[B3LYP-D4/C-PCM with 12 explicit outer waters] monoanion [Co(C2H3O2)3(H2O)3]⁻ in water solution, octahedral, quartet, ligand bound by 3 carboxyl O; ligand, in any protonation state: acetate: average Co–O bond distance for coordinated carboxy groups = 2.124 Å, average Co–Ow bond distance = 2.142 Å, number of H-bonds donated by the solute to the outer waters = 3, number of solute–outer water hydrogen bonds with the solute as acceptor = 10